Computed values

[rVV10] SbNiS3 in C2/m, at 4.5 GPa: longest S bond length in the first coordination shell = 2.551 Å, relative change in volume ΔV/V0 = -6.207 %
[PBE+D3(BJ)] orthorhombic MoReS8W2 in No. 25, +1.5% (010) biaxial strain: longest S bond length in the first coordination shell = 2.443 Å
[PBE+D3(BJ)] monoclinic BiS2 in No. 12, +1% (001) biaxial strain: longest S bond length in the first coordination shell = 2.839 Å, out-of-plane strain ε⊥ for the (001) orientation = -0.709 %
[r2SCAN meta-GGA] monoclinic Cd6S3Se2Te in No. 8, +1% (001) biaxial strain: longest S bond length in the first coordination shell = 2.596 Å, out-of-plane strain ε⊥ for the (001) orientation = -1.227 %
[PBE+D3(BJ)] orthorhombic BrGaS in No. 59: longest S bond length in the first coordination shell = 2.536 Å
[GGA-PBEsol] monoclinic BiCu2S3 in No. 14, +0.75% [100] uniaxial strain: longest S bond length in the first coordination shell = 2.281 Å, strain averaged over the two transverse directions = -0.272 %
[PBE+D3(BJ)] monoclinic ordered InSe0.5S0.5 in No. 6, +1.2% (001) biaxial strain: longest S bond length in the first coordination shell = 2.566 Å, out-of-plane strain ε⊥ for the (001) orientation = -0.938 %
[PBE+D3(BJ)] orthorhombic ordered Mo0.75W0.25S2 in No. 44, +0.75% [001] uniaxial strain: longest S bond length in the first coordination shell = 2.412 Å, strain averaged over the two transverse directions = -0.131 %
[PBE+D3(BJ)] triclinic As2S3 in No. 2, -2.25% [100] uniaxial strain: longest S bond length in the first coordination shell = 2.304 Å, strain averaged over the two transverse directions = 1.057 %
[GGA-PBEsol] orthorhombic K2MnS2 in No. 72: longest S bond length in the first coordination shell = 2.405 Å
[r2SCAN meta-GGA] orthorhombic S4SnSr2 in No. 40, +1% [100] uniaxial strain: longest S bond length in the first coordination shell = 2.425 Å, strain averaged over the two transverse directions = -0.334 %
[r2SCAN meta-GGA] monoclinic GeS2Sb2Te2 in No. 8, at 0.5 GPa: longest S bond length in the first coordination shell = 3.182 Å, relative change in volume ΔV/V0 = -2.641 %